DFT results

compound & space group & case & method & lowest optical phonon at the zone centre (negative if imaginary) [cm⁻¹] \\
\hline
tetragonal cadmium diarsenide & I4$_1$22 & [001] axis strained uniaxially by -1.6% & LDA & 47.76 \\
monoclinic SnPb$_5$S$_2$Te$_4$ & Pm & - & PBEsol & 28.42 \\